Simulation summary

When copper chromate (No. 63) is calculated with r²SCAN+U, the lowest optical vibration at Γ is 103 cm⁻¹.

We ran Boltzmann equation in r²SCAN on chalcopyrite MgSiAs2 (I-42d) and found that its share of the lattice thermal conductivity that is tunnelling between modes at 300 K by the Boltzmann equation in r2SCAN is 0.61 %, its ratio of the best direction's lattice thermal conductivity to the worst's at 300 K by the Boltzmann equation in r2SCAN is 1.02, its lattice thermal conductivity in its worst direction at 300 K by the Boltzmann equation in r2SCAN is 20.92 W/(m K), its mean width of the phonons, as a share of their frequency, at 300 K by the Boltzmann equation in r2SCAN is 0.53 % and its mean lattice thermal conductivity in r2SCAN at 300 K is 21.1 W/(m K).

When Y3As2Se (No. 71) is calculated with PBEsol with the coupling to phonons, the Sommerfeld coefficient γ is 4.39 mJ/(mol K²).

We ran r²SCAN on NaNb3Te4O16 (P21/m) and found that its density is 5.19 g/cm³, its energy above competing phases is -9 meV/atom and its cohesive energy is 5.08 eV/atom.

When In4Se (No. 87) is calculated with HSE06+D3, the density is 7.41 g/cm³ and the energy above competing phases is 101 meV/atom.

We ran DD-r²SCANH with spin-orbit coupling on InSiS3 (P-31m) and found that its excess of the least direct gap over the band gap by DD-r2SCANH is 0.66 eV.

We ran a calculation of effective masses (r²SCAN on HSE06's structure, without spin-orbit coupling) on β-carborundum and found that its distance from the electrons' edge to the other spin's is 0.00 eV, its electrons' distance to the next band at their edge is 3.13 eV, its holes' least distance to the next band, among the states near their edge is 0.00 eV, its hole mass in the lightest direction is 0.66 mₑ, its hole mass in the heaviest direction is 0.66 mₑ and its distance from the holes' edge to the other spin's is 0.00 eV. Experimentally, it has a hole mass of 0.45 m_e (3C).

When HfMoO4 (No. 141) is calculated with r²SCAN+U, the bulk modulus is 278 GPa.